Q: What does DFT-r2SCAN give for a complex of a C-on-Si antisite defect and O in an interstitial position in 4H-SiC (P6<sub>3</sub>mc) (4H polytype, charge 0, on the Si site with 4 C at 1.88 to 1.89 Å and the C site with 4 Si at 1.88 to 1.90 Å) (remark: such values missed their lab check)?
A: The initial-state ΔBE(C 1s) vs. defect-free crystal (single atom at r = 0.8 Å from defect center) is 1.62 eV, the initial-state ΔBE(C 1s) vs. defect-free crystal (single atom at r = 1.2 Å from defect center) is 3.19 eV, the initial-state ΔBE(C 1s) vs. defect-free crystal (single atom at r = 2.0 Å from defect center) is 0.88 eV, the initial-state ΔBE(C 1s) vs. defect-free crystal (single atom at r = 2.3 Å from defect center) is 0.82 eV, the initial-state ΔBE(C 1s) vs. defect-free crystal (single atom at r = 2.6 Å from defect center) is 0.66 eV and the initial-state ΔBE(C 1s) vs. defect-free crystal (single atom at r = 2.8 Å from defect center) is -0.14 eV.